ordered Ta0.5Nb0.5C (space group C2/m), C2/m ordering
functional: DFT (PBEsol)
DOS within ~0.4 eV of EF: 0.341 states/eV per atom

maslovite (PtBiTe), +0.5% biaxial strain parallel to (001)
functional: DFT (PBE)
DOS within ~0.4 eV of EF: 0.464 states/eV per atom
energy difference ΔE with respect to the unstrained lattice: 0.569 meV atom⁻¹
average in-plane normal stress (+ tensile, − compressive): 0.721 GPa

V10Sn3Si3 (space group P-62m), -3.6% biaxial strain in the (10-10) plane
functional: SCAN
DOS within ~0.4 eV of EF: 0.686 states/eV per atom

ordered Hf0.125Ti0.875Si0.875Ge0.125 (space group Pm)
functional: MS2
DOS within ~0.4 eV of EF: 0.367 states/eV per atom

Pd3ZnO4 (space group Pm-3n)
functional: DFT-LDA
DOS within ~0.4 eV of EF: 0.221 states/eV per atom

ordered Hf0.25Zr0.25Ti0.5W2 (space group P3m1)
functional: r2SCAN meta-GGA
DOS within ~0.4 eV of EF: 0.507 states/eV per atom

W3TiS6Se2 (space group Imm2)
functional: rev-vdW-DF2
DOS within ~0.4 eV of EF: 0.309 states/eV per atom

WRu11 (space group R32)
functional: r2SCAN+rVV10
DOS within ~0.4 eV of EF: 0.857 states/eV per atom

TiCoSi (space group Pnma), +3% uniaxial strain along [010]
functional: rSCAN
DOS within ~0.4 eV of EF: 0.777 states/eV per atom

CaZnFe4O8 (space group R3m), -3% uniaxial strain along [1-100]
functional: DFT (PBE)
remark: doubtful: the cells may differ in a second way, such as a distortion that only some of them made, so their differences needn't come from the stated change
DOS within ~0.4 eV of EF: 0.458 states/eV per atom
spin polarization P close to the Fermi level: -25.35 %
maximum atom-resolved spin moment: 3.652 μ_B
energy difference ΔE with respect to the unstrained lattice: 3.067 meV atom⁻¹
uniaxial stress (tension positive): -3.618 GPa

Cs4PF (space group Pmn2_1), +3% biaxial strain parallel to (001)
functional: DFT (PBEsol)
DOS within ~0.4 eV of EF: 0.308 states/eV per atom
energy difference ΔE with respect to the unstrained lattice: 6.501 meV atom⁻¹
average in-plane normal stress (+ tensile, − compressive): 0.801 GPa

Ni4Cu3In7 (space group P3m1)
functional: DFT (PBEsol)
remark: doubtful
DOS within ~0.4 eV of EF: 0.765 states/eV per atom

Zr3Mo2CrN6 (space group P3m1)
functional: r2SCAN meta-GGA
remark: not the ground state
DOS within ~0.4 eV of EF: 0.361 states/eV per atom
spin polarization P close to the Fermi level: 7.75 %
maximum atom-resolved spin moment: 2.195 μ_B

Au4Cu2Pd3Sb3 (space group P3m1)
functional: r2SCAN meta-GGA
DOS within ~0.4 eV of EF: 0.458 states/eV per atom

CoNiGe4 (space group P4/nmm), on the lattice of CoNiSi4
functional: DFT (PBE)
DOS within ~0.4 eV of EF: 0.268 states/eV per atom

Sr3CrN3 (space group P63/m), at 5 GPa
functional: DFT (PBE)
DOS within ~0.4 eV of EF: 0.298 states/eV per atom